zircon-type YAsO4 (I41/amd) by r2SCAN => mass density 4.81 g/cm3, decomposition energy ΔEd (compound minus competing phases) -188 meV per atom; vs experimental value: density = 4.85 g/cm³ (chernovite (zircon type))
monoclinic Na3MoF6 (P21/c) by r²SCAN+U => mass density 3.53 g/cm3, decomposition energy ΔEd (compound minus competing phases) -27 meV per atom
tetragonal Ti2CN (P4/mmm) by r2SCAN => mass density 5.17 g/cm3, decomposition energy ΔEd (compound minus competing phases) 0 meV per atom, E_coh 6.94 eV atom⁻¹, D(EF) 0.31 per eV per atom
vacancy-ordered double perovskite Rb2PdBr6 (Fm-3m) by r²SCAN+rVV10 => mass density 4.59 g/cm3, decomposition energy ΔEd (compound minus competing phases) -82 meV per atom, E_coh 2.82 eV atom⁻¹
tetragonal LiAuIn4 (I4/mcm) by r2SCAN => mass density 8.24 g/cm3, decomposition energy ΔEd (compound minus competing phases) 25 meV per atom, E_coh 2.70 eV atom⁻¹, D(EF) 0.31 per eV per atom
hexagonal BiVS2 (P63/mmc) by r2SCAN => mass density 6.43 g/cm3, E_coh 4.01 eV atom⁻¹, D(EF) 0.162 per eV per atom
rhombohedral lanthanum cobalt manganite by r²SCAN+U => mass density 6.86 g/cm3, decomposition energy ΔEd (compound minus competing phases) -34 meV per atom
tetragonal Sr2CaMgSn2 (P42/nmc) by r²SCAN+rVV10 => mass density 4.05 g/cm3, decomposition energy ΔEd (compound minus competing phases) 28 meV per atom, E_coh 3.20 eV atom⁻¹
triclinic Si2B2O7 (P1) by r²SCAN+rVV10 => mass density 2.34 g/cm3, decomposition energy ΔEd (compound minus competing phases) 51 meV per atom, E_coh 6.62 eV atom⁻¹
tetragonal IrCuBe2 (P4/mmm) by r2SCAN => mass density 10.91 g/cm3, decomposition energy ΔEd (compound minus competing phases) 39 meV per atom, E_coh 5.07 eV atom⁻¹, D(EF) 0.18 per eV per atom
monoclinic PbSn2As3 (C2/m) by r²SCAN+rVV10 => mass density 6.49 g/cm3, E_coh 3.24 eV atom⁻¹, D(EF) 0.021 per eV per atom
orthorhombic Rb2Po2O5 (Ima2) by r2SCAN => mass density 5.95 g/cm3, decomposition energy ΔEd (compound minus competing phases) 73 meV per atom, E_coh 3.50 eV atom⁻¹
monoclinic boron trioxide (B2O3) (C2) by r²SCAN+rVV10 => mass density 1.94 g/cm3, decomposition energy ΔEd (compound minus competing phases) 38 meV per atom, E_coh 6.77 eV atom⁻¹; vs experimental value: B2O3 (amorphous, vitreous): density = 1.81 g/cm³; B2O3 (phase not stated): cohesive energy = 3145.7 kJ/mol (298 K, enthalpy of atomisation at 298.15 K)
KBe2Br3Cl2 (Cm) by r²SCAN+rVV10 => mass density 3.07 g/cm3, E_coh 3.53 eV atom⁻¹
orthorhombic Pb2DyTaO6 (Pnma) by r2SCAN => mass density 9.45 g/cm3, decomposition energy ΔEd (compound minus competing phases) 45 meV per atom
rhombohedral Pb3WO6 (R3) by r2SCAN => mass density 9.41 g/cm3, decomposition energy ΔEd (compound minus competing phases) 62 meV per atom, E_coh 5.04 eV atom⁻¹